Simulation summary

compound  symmetry  system  theory  remark  result
TiAl5  C2/m, #12  (100) face, 11.7-Å-thick slab  GGA-PBEsol  -  density of states within about 0.2 eV of the Fermi energy 0.732 states/eV per atom
Rh5Pd  P4/mmm  (110) surface, 5.7 Å film  GGA-PBEsol  doubtful  density of states within about 0.2 eV of the Fermi energy 1.663 states/eV per atom
ScAg2Zn  P4mm, #99  (110) face, 9.4-Å-thick slab  r²SCAN  -  density of states within about 0.2 eV of the Fermi energy 0.630 states/eV per atom
Pd8Ag  I4/mmm, #139  (110) face, 11.7-Å-thick slab  r²SCAN  -  density of states within about 0.2 eV of the Fermi energy 1.639 states/eV per atom
Fe2Co2Al7  C2/m, #12  (010) face, 11.1-Å-thick slab  r²SCAN  -  density of states within about 0.2 eV of the Fermi energy 0.405 states/eV per atom; degree of spin polarisation around E_F -23.47 %; maximum local spin moment 2.259 μ_B
Au5CuSn6  P-31m, #162  (10-10) face, 19.3-Å-thick slab  optPBE-vdW  doubtful  density of states within about 0.2 eV of the Fermi energy 0.417 states/eV per atom
VZnGa2  I-4m2, #119  -  r²SCAN  -  density of states within about 0.2 eV of the Fermi energy 0.434 states/eV per atom; mean Fermi velocity ⟨v_F⟩ 4.236 10⁵ m/s
LaPdAuGe2  P4/nmm, #129  (100) face, 4.4-Å-thick slab  HSE  -  density of states within about 0.2 eV of the Fermi energy 0.502 states/eV per atom
CaPt2Ga2  P4/nmm  (100) surface, 6.1 Å film  r2SCAN+rVV10  -  density of states within about 0.2 eV of the Fermi energy 0.259 states/eV per atom
Fe6PdNi5  Cmmm, #65  (010) face, 10.6-Å-thick slab  HSE12s  doubtful: the cells may be in different spin or electronic states, so their differences needn't come from the stated change  density of states within about 0.2 eV of the Fermi energy 0.225 states/eV per atom; degree of spin polarisation around E_F 9.10 %; maximum local spin moment 3.436 μ_B
RhPt4  R-3m, #166  -  HSE  -  density of states within about 0.2 eV of the Fermi energy 1.308 states/eV per atom
Ni2AuAgSn4  C2/m, #12  (010) face, 10.2-Å-thick slab  DFT-LDA  -  density of states within about 0.2 eV of the Fermi energy 0.589 states/eV per atom
WMo6  I4/mmm, #139  (101) face, 9.3-Å-thick slab  HSE  -  density of states within about 0.2 eV of the Fermi energy 0.594 states/eV per atom
PrAlGe  I4_1md, #109  (110) face, 4.4-Å-thick slab  GGA-PBEsol  doubtful  density of states within about 0.2 eV of the Fermi energy 2.691 states/eV per atom
NbWMo  -  (110) slab, ~8 Å slab cut parallel to {10-10} of the hexagonal parent structure, with Co occupying the outermost W sites  optB88-vdW  -  density of states within about 0.2 eV of the Fermi energy 1.004 states/eV per atom
Cu2AlTeSe2  Cmc2_1, #36  (110) face, 11.9-Å-thick slab  r2SCAN+D3(BJ)  -  density of states within about 0.2 eV of the Fermi energy 0.587 states/eV per atom
V3Mo2Rh  P4/mmm, #123  (101) face, 5.7-Å-thick slab  BEEF-vdW  -  density of states within about 0.2 eV of the Fermi energy 1.280 states/eV per atom
Ti2Co2NiSi4  P-3m1, #164  -  DFT-LDA  -  density of states within about 0.2 eV of the Fermi energy 0.511 states/eV per atom
Sc2TiRu3Si3  Amm2, #38  (010) face, 17.4-Å-thick slab  rev-vdW-DF2  -  density of states within about 0.2 eV of the Fermi energy 0.550 states/eV per atom
CaTaIr  P4/nmm, #129  -  vdW-DF-C09  -  density of states within about 0.2 eV of the Fermi energy 0.650 states/eV per atom
PuRu  Pm-3m  -  DFT-LDA  -  density of states within about 0.2 eV of the Fermi energy 2.591 states/eV per atom; mean Fermi velocity ⟨v_F⟩ 1.836 10⁵ m/s; degree of spin polarisation around E_F 78.47 %; maximum local spin moment 4.396 μ_B
Zr2Mo3Ge4  P2_1/c, #14  (010) face, 10.2-Å-thick slab  vdW-DF2  -  density of states within about 0.2 eV of the Fermi energy 0.684 states/eV per atom
Sr2Pd4As3  I-4m2, #119  -  HSE  doubtful  density of states within about 0.2 eV of the Fermi energy 0.327 states/eV per atom
GeSi3C3Sn  Amm2, #38  (010) face, 10.3-Å-thick slab  GGA-PBEsol  doubtful  density of states within about 0.2 eV of the Fermi energy 0.274 states/eV per atom
Cu6InSn  P-6m2, #187  -  HISS  -  density of states within about 0.2 eV of the Fermi energy 0.235 states/eV per atom
NdTe  -  (001) slab, film thickness ~10 Å  GGA-PBEsol  doubtful  density of states within about 0.2 eV of the Fermi energy 3.330 states/eV per atom
Zr2CrZn  P4/mmm, #123  (110) face, 11.5-Å-thick slab  r2SCAN+rVV10  -  density of states within about 0.2 eV of the Fermi energy 0.755 states/eV per atom; degree of spin polarisation around E_F -46.35 %; maximum local spin moment 3.363 μ_B
ZrAuGa  P6_3mc, #186  (11-20) face, 6.5-Å-thick slab  AM05  -  density of states within about 0.2 eV of the Fermi energy 0.971 states/eV per atom
Cu7GaSi2  I4/mmm  (100) surface, 5.9 Å film  DFT-LDA  -  density of states within about 0.2 eV of the Fermi energy 0.308 states/eV per atom
YCuSi  P6_3/mmc, #194  (11-20) face, 6.1-Å-thick slab  r²SCAN  -  density of states within about 0.2 eV of the Fermi energy 0.769 states/eV per atom
Ir2NiO6  P4_2/mnm, #136  (001) face, 4.6-Å-thick slab  r²SCAN  doubtful  density of states within about 0.2 eV of the Fermi energy 0.569 states/eV per atom; degree of spin polarisation around E_F 99.98 %; maximum local spin moment 1.242 μ_B
NbSiSb  P4/nmm  (101) surface, 13.3 Å film  GGA-PBEsol  -  density of states within about 0.2 eV of the Fermi energy 0.587 states/eV per atom